| Compound | Case | Functional | Remark | Largest deviation of O from its ideal lattice site [Å] |
|---|---|---|---|---|
| perovskite-type SrTiO3 in which lead replaces 4 of the strontium atoms in 8 formula units | single stress-free SQS cell, P42mc | r2SCAN+rVV10 | not checked against measurements | 0.09 |